Computed values

## regular Si-O bond near the interface of HfO2/nitrided SiO2 on Si(001), 1.4 Å into the amorphous SiO2 from interface 2, the first interface of SiO2 with HfO2, total charge 0, reaction: among the atoms of Si-O + a free H atom, a step that breaks Hf-O and Hf-O and forms Hf-O, Hf-O, Hf-O and O-H
DFT (r2SCAN) results
remark: one path at one site in one model; a more direct path may be much lower; the path may cross electronic states; may include a change elsewhere in the stack; only H's modes are counted; not checked against measurements
forward-barrier shift from zero-point motion with hydrogen: 0.187 eV
ZPE(TS) − ZPE(initial state), D isotope: 0.132 eV
zero-point contribution to the barrier of the back reaction with hydrogen: -0.079 eV
ZPE correction to the reverse activation energy (D): -0.056 eV
ΔZPE of reaction for H: 0.266 eV
change in reaction energy due to zero-point energy, deuterated: 0.188 eV